First-principles data

Formula & Symmetry & System & Method & Remark & Result \\
\hline
polar orthorhombic HfO$_2$ (space group Pca2_1) with 12.5% of the cations replaced by Al and 6.25% by Mo & - & stress-free, single Hf$_{26}$Al$_4$Mo$_2$O$_{64}$ special quasirandom structure, collective polarization reversal through the nonpolar tetragonal intermediate & r²SCAN+rVV10 & not checked against measurements; the path passes a structure below both polar states; the tetragonal structure is distorted & switching barrier 17.2 meV per formula unit \\
amorphous In-Ga-Zn oxide (In:Ga:Zn = 3:1:2) & - & In atom (neighbours O at 2.06, 2.11, 2.17 and 2.19 Å; H at 1.81 Å; nearest metal Zn at 3.01 Å; 1.81 Å from the defect) at an O vacancy holding one H (charge -1; as H on metal; the missing O was bonded to 3 In; nearest metals In at 1.9 Å, In at 2.2 Å, In at 2.2 Å, Zn at 3.5 Å and Zn at 3.5 Å) & r²SCAN & such values missed their lab check, which had only other elements; a learned potential made the glass; it may ionize in a larger cell; metals trap two of the electrons, and in HSE06 such forms are almost never as stable as charge +1; includes a lasting rearrangement of the glass & quadrupole coupling C_Q of ¹¹⁵In 226 MHz; field-gradient asymmetry η 0.73 \\
near-interface Ge vacancy in GeO$_2$/Ge(001) & - & 0.9 Å into the Ge from interface 1, at a site bonded to 2 Ge + 2 O & HSE & one site in one model; one charge is only metastable; the defect moves or rebonds away from this site; includes a wider rearrangement of the stack; not converged with the cell's size; this method missed its lab check & transition level above valence band of Ge (0/-2) 0.70 eV; transition level below conduction band of Ge (0/-2) -0.03 eV; transition level above valence band of amorphous GeO2 (0/-2) 4.25 eV; transition level below conduction band of amorphous GeO2 (0/-2) 0.94 eV; transition level above valence band of Ge (-2/-4) 0.90 eV; transition level below conduction band of Ge (-2/-4) -0.24 eV \\
the transition state of the gas-phase ligand exchange Rh(acac)(cod) + SiCl4 → Rh(cod)Cl + SiCl3OC(CH3)(CHC(CH3)(O)) & - & singlet path, step 1 of 2; acac: acetylacetonate, cod: 1,5-cyclooctadiene & ωB97X-D3(BJ) & - & Rh-O distance (bond that the reaction breaks) 2.10 Å; Rh-O Mayer bond order (bond that the reaction breaks) 0.52; Si-Cl distance (bond that the reaction breaks) 2.05 Å; Si-Cl Mayer bond order (bond that the reaction breaks) 1.12; Rh-Cl distance (bond that the reaction forms) 2.92 Å; Rh-Cl Mayer bond order (bond that the reaction forms) 0.15 \\
Mg at the Σ13 symmetric tilt grain boundary of fcc Cu with boundary plane (431) and tilt axis [$\bar{1}$11] & - & areal solute density 1/0.98 nm⁻² & r²SCAN & only its sign was checked against measurements & Rice-Wang change in the work of separation per solute atom (negative if embrittling) (solute at its most stable site on either fracture surface) -0.14 eV; change in the work of separation per area (solute at its most stable site on either fracture surface) -0.02 J/m² \\
InAs (F-43m) with Al replacing 3.12% of the In atoms (5.6×10²⁰ cm⁻³) & - & periodic dopant array, charge state q = 0, cell fixed to the undoped r2SCAN+rVV10 lattice, no SOC & TASK on r²SCAN geometries & not checked against measurements & band velocity relative to the undoped band's (corrected for the array's band folding, conduction band, at the level that one electron per dopant would reach) 0.99; spectral weight kept by the unfolded band (conduction band, at the level that one electron per dopant would reach) 98 %; share of the band on Al (conduction band, at the level that one electron per dopant would reach) 0.8 %; share of the band on the replaced atom before doping (conduction band, at the level that one electron per dopant would reach) 1.8 % \\
F-terminated α-Al$_2$O$_3$(0001) (15.3 F/nm²) & - & reaction Al(dmae)2* + F* + Hdmae(g) → Al(dmae)3* + HF(g) (dmae = 2-dimethylaminoethoxide) at a top Al atom (originally bonded to 3 O and 3 F), simulation cell with a 1.37 nm² cross-section parallel to the surface & rev-vdW-DF2//r²SCAN+rVV10 & not checked against measurements; a state may be metastable; crowded by its periodic images & reaction energy of the ligand's uptake 0.65 eV \\
HfZrO$_4$ & Pc & pair made of aluminum incorporated on the zirconium sublattice and tungsten incorporated on the hafnium sublattice, polar orthorhombic phase, Hf and Zr in alternate (001) planes, charge +2, spin 1/2, about C1 symmetry, nucleus: O with 1 Al at 1.93 Å, 1 Hf at 2.28 Å and 1 Zr at 2.53 Å, with the most spin & HSE & - & principal ¹⁷O hyperfine value (smallest in size) 67.8 MHz; principal ¹⁷O hyperfine value (middle in size) 68.4 MHz; principal ¹⁷O hyperfine value (largest in size) -283 MHz; core-polarization part of the isotropic ¹⁷O hyperfine coupling 101 MHz \\
bilayer of GaSe-type GaInSe2 (Se-Ga-In-Se from the bottom) in AbbA AbbA stacking & - & stacking sequence read from the bottom up, capital letters denote anions & HSE06-D3(BJ) on r²SCAN+rVV10 geometries & not checked against measurements; sensitive to the layer spacing, which this method didn't relax & energy relative to AbbA BccB stacking 120.97 meV per unit cell \\
Hf(NH)Cl$_2$(ads) → HfNCl$_2$(ads) + H(ads) on HfN(100) with mixed Hf/N termination & - & - & harmonic transition-state theory on RPBE//rev-vdW-DF2 & the barrier may be too low, as DFT didn't follow the whole path & log10 of the forward rate constant in s⁻¹ (200 °C) 2.9; log10 of the forward rate constant in s⁻¹ (300 °C) 4.6; log10 of the forward rate constant in s⁻¹ (400 °C) 5.8; log10 of the backward rate constant in s⁻¹ (300 °C, per site at unit coverages) 3.1 \\
aminated monoclinic HfO$_2$(001) (bridging NH$_2$: 3.8 nm⁻², bridging OH: 3.8 nm⁻²) & - & B atom (bonded to 3 F, and to O of the surface) of intact adsorbed BF3, θ = 0.95 nm⁻² & PBEsol ΔSCF on r²SCAN+rVV10 geometries & not checked against measurements; the surface is metastable, as it has a lower form & core-level B 1s binding-energy shift (relative to B bonded to 3 F in gaseous BF3) -4.34 eV \\
180° domain wall on (010) in ferroelectric orthorhombic Pca2_1 Hf$_{0.5}$Zr$_{0.5}$O$_2$ with La substituted for Hf at the wall & - & tetragonal pattern kept, polar layers in register, cation planes ordered alternately along c, -2% biaxial strain transverse to the polar axis, charge -1, defect at (0, 0, 0) (non-polar parent cell), 1 defect per 53 Å² of wall & r²SCAN on r²SCAN+rVV10 geometries & not checked against measurements; uncorrected for its images' field, which can attract the wall & size of its energy difference between the two domains 0.024 eV \\
Ge & - & pair made of an arsenic substitutional and a germanium vacancy, ground-state structure at each charge state q & r²SCAN & - & relaxation volume (charge 0) -16.3 Å³; slope of the formation energy with tensile biaxial strain in the (001) plane (charge 0, minimum over orientations) 68 meV/%; slope of the formation energy with tensile biaxial strain in the (001) plane (charge 0, maximum over orientations) 148 meV/%; slope of the formation energy with tensile strain under uniaxial stress along [110] (charge 0, minimum over orientations) -2 meV/%; slope of the formation energy with tensile strain under uniaxial stress along [110] (charge 0, maximum over orientations) 148 meV/% \\
GaN(0001), with OH on three in four of the top Ga atoms and H2O on the rest & - & F atom (in C5HF6O2, which has no bond to the surface; bonded to C; one of 6 alike) of reacted hexafluoroacetylacetone (enol) (split into C5HF6O2 (with no bond to the surface) and H (on O)), coverage 0.95 per nm² & PBEsol ΔSCF on r²SCAN+rVV10 geometries & its lab check passed, but had no case like this; the slab has an unscreened polarization field; the surface is metastable, as it has a lower form; the slab's own field lowers the top's lines by roughly 0.2 eV against the substrate's; other products may be lower & core-level F 1s binding energy (from the vacuum level of the adsorbate-free surface, calibrated to one measured line) 692.84 eV \\
fluorine-passivated Si$_{0.5}$Ge$_{0.5}$(100)-2×1 surface with a single F bonded to every dimer atom & - & etch step H(g) → H (on the site's neighbour Ge), with the surface's Ge-Ge parted (the first reaction of H• near the Ge-Ge back bond of (*Ge)(*Si)(*SiF)GeF), near the site: one Ge that starts bonded to Si at 2.37, Ge at 2.43, Ge at 2.45 and Ge at 2.45 Å, 1.22 nm² cell & HSE06-D3(BJ)//r²SCAN+rVV10 & not checked against measurements; one random arrangement of the alloy & reaction energy (from the separated reactants to the product) -0.97 eV \\
the reaction MoBr4* + Si* → MoBr3* + SiBr* on Si-terminated Mo5Si3(110) & - & - & optB88-vdW//rev-vdW-DF2 & this method puts whole depositions too far uphill & reaction energy (each species adsorbed separately) -1.90 eV \\
Al(C$_2$H$_5$)$_3$ on Al-terminated Al$_3$Ti(110) with 7.1 Br atoms per nm² preadsorbed & - & 1.4 nm² of surface per periodic cell & r²SCAN+rVV10//rev-vdW-DF2 & the same calculation in rev-vdW-DF2 missed its lab check on clean surfaces; the surface itself rearranges; the layer has a lower arrangement that the search missed; the search may have missed a lower arrangement of the layer; may include a further rebuilding of the surface & adsorption energy (negative if bound) -0.77 eV \\
2-atom Pt cluster on the β-Si$_3$N$_4$(10$\bar{1}$0) surface with NH$_2$ and NH groups at 4.5 and 4.5 per nm², respectively & - & lowest total energy among the structures sampled, no cluster-surface reaction & GGA-PBEsol & the same calculation in r2SCAN+rVV10 missed its lab check; an atom lies within the surface; may include a change of the surface itself; a lower flat form between the capping groups may have been missed & binding energy per atom against isolated adatoms (positive if bound) 0.21 eV; energy to detach one atom as an isolated adatom 0.43 eV \\
gaseous CF3CH2I & - & name: 1,1,1-trifluoro-2-iodoethane & binary-encounter-Bethe (BEB) theory on G0W0 levels//ωB97X-D3(BJ) & not checked against measurements & electron energy at the peak of the ionization cross section 83 eV \\
Si(100)-(2×1) passivated with one F per dimer atom (two per dimer) & - & etch step F(g) → F (on its neighbour Si), with the surface's Si-Si parted (the first reaction of F• near the C-Si back bond of (*Si)2CF2; once the site has reacted with 1 F2; C in place of the reacting Si atom), simulation cell with a 1.18 nm² cross-section parallel to the surface & HSE06-D3(BJ)//r²SCAN+rVV10 & this method missed its lab check on barriers; a barrierless path may exist; a lower path may exist; another bond may react more easily; its electronic state is in doubt; semilocal DFT tends to lower or remove radicals' barriers; the etchant has already bound at the start; the path was followed in a higher electronic state; the saddle may be that of another motion & activation barrier (from the start of the path) 0.79 eV; transition-state energy (relative to the separated reactants) -2.25 eV \\
m-ZrO$_2$ & - & pair made of titanium incorporated on the zirconium sublattice and an oxygen vacancy defect, charge 0, spin 1, on the O site with 3 Zr at a mean 2.09 Å, about C1 symmetry, nucleus: Ti with 6 O at 2.04 to 2.28 Å, part of the defect and with the most spin & r²SCAN on HSE06 geometries & - & net spin on the atom (in its Voronoi cell) 1.233 electrons \\
cubic BAs & - & pair made of beryllium incorporated on the boron sublattice and silicon incorporated on the boron sublattice, in the q = 0 charge state & r²SCAN & such values missed their lab check, which had only other elements; one k-point can split like atoms by about 0.3 eV & initial-state B 1s binding-energy shift from the perfect crystal (mean over 2 atoms 3.8 Å from the defect's centre) -0.12 eV; initial-state B 1s binding-energy shift from the perfect crystal (mean over 4 atoms 4.5 Å from the defect's centre) -0.15 eV; initial-state B 1s binding-energy shift from the perfect crystal (one atom 5.1 Å from the defect's centre) -0.20 eV \\
bare MgO(100) & - & band of the skeletal bend at N bonded to two C and Mg (mixed with the Mg-N stretch of N bonded to two C and Mg; rock of CH3 bonded to N; one mode per cell) at the reacting site after the step SiMe3(NMe2) → SiMe3* + NMe2*, 1.4 nm² cell & HSE06-D3(BJ) & such values missed their lab check in r2SCAN+rVV10; the product may have lower forms & harmonic wavenumber 489 cm-1 \\
gaseous Sn(iPr)(NMe2)3 & - & name: tris(dimethylamido)(isopropyl)tin & G0W0@ωB97X-D3(BJ)//ωB97X-D3(BJ) & not checked against measurements & binding energy of occupied level 14 (counted from the highest, with levels of like energy grouped) 15.0 eV; binding energy of occupied level 15 (counted from the highest, with levels of like energy grouped) 15.5 eV; binding energy of occupied level 16 (counted from the highest, with levels of like energy grouped) 15.8 eV; binding energy of occupied level 17 (counted from the highest, with levels of like energy grouped) 16.8 eV; binding energy of occupied level 18 (counted from the highest, with levels of like energy grouped) 19.2 eV; binding energy of occupied level 19 (counted from the highest, with levels of like energy grouped) 19.6 eV \\